First-principles data

With WC, we obtain for hexagonal tungsten carbide [P-6m2] (uniaxial [0001] strain of +2.4%) a DOS near E<sub>F</sub> (about ±0.2 eV) of 0.137 states/eV per atom. Calculations on Pd<sub>4</sub>Se [P-42<sub>1</sub>c] (ε<sub>biax</sub> = -3% in the (001) plane) with WC yield a DOS near E<sub>F</sub> (about ±0.2 eV) of 0.465 states/eV per atom.